Formula & Space group & System & Theory & Remark & Result \\
\hline
trigonal AuCuSn$_2$ & P$\bar{3}$1m & +1.2% uniaxial strain along [1-100] & PET-OMat-S (machine-learned potential) & - & energy relative to the unstrained cell 0.828 meV/atom; uniaxial stress, positive in tension 0.971 GPa \\
CdHg2Zn3O6 & Cm & -3% biaxial strain in the (100) plane & DFT-LDA & - & energy relative to the unstrained cell 8.512 meV/atom; mean in-plane stress, positive in tension -3.282 GPa \\
monoclinic Mg$_6$CdZnO$_8$ & P2/m & +1.5% biaxial strain in the (010) plane & GGA-PBEsol & - & energy relative to the unstrained cell 4.174 meV/atom; mean in-plane stress, positive in tension 4.838 GPa \\
Cd4Hg2SSe5 & P3m1 & +1.6% biaxial strain in the (11-20) plane, other dimensions held & PBE+D3(BJ) & - & energy relative to the unstrained cell 4.258 meV/atom; mean in-plane stress, positive in tension 1.652 GPa \\
trigonal WSSe & P$\bar{3}$m1 & +1.5% uniaxial strain along [11-20], other dimensions held & optB88-vdW & - & energy relative to the unstrained cell 2.899 meV/atom; uniaxial stress, positive in tension 3.013 GPa \\
orthorhombic Cd$_2$Zn$_6$SeS$_5$Te$_2$ & Cmm2 & -1% biaxial strain in the (001) plane & Stillinger-Weber (force field) & - & energy relative to the unstrained cell 1.951 meV/atom; mean in-plane stress, positive in tension -1.329 GPa \\
tetragonal LaCo$_2$As$_2$ & I4/mmm & +3% biaxial strain in the (001) plane, other dimensions held & DFT-LDA & doubtful: it includes the strain energy of another functional's geometry & energy relative to the unstrained cell 48.30 meV/atom \\
tetragonal LaMn$_2$Ge$_2$ & I4/mmm & -4.5% biaxial strain in the (001) plane, other dimensions held & MACE-MPA-0 (machine-learned potential) & - & energy relative to the unstrained cell 42.45 meV/atom; mean in-plane stress, positive in tension -9.280 GPa \\
tetragonal ScGaAl$_2$N$_4$ & P4mm & -2% uniaxial strain along [100] & GGA-PBE & - & energy relative to the unstrained cell 5.112 meV/atom; uniaxial stress, positive in tension -8.481 GPa \\
orthorhombic MgSiN2 & Pna21 & +1.2% biaxial strain in the (010) plane & PET-OMat-S (machine-learned potential) & - & energy relative to the unstrained cell 2.808 meV/atom; mean in-plane stress, positive in tension 3.469 GPa \\
tetragonal ordered In$_{0.75}$Ga$_{0.25}$Se & I$\bar{4}$2m & +1% biaxial strain in the (001) plane & CHGNet 0.3.0 (machine-learned potential) & - & energy relative to the unstrained cell 0.461 meV/atom; mean in-plane stress, positive in tension 0.247 GPa \\
trigonal Hg$_3$STe$_2$ & P3m1 & +1.5% uniaxial strain along [0001] & DFT-LDA & - & energy relative to the unstrained cell 1.280 meV/atom; uniaxial stress, positive in tension 0.916 GPa \\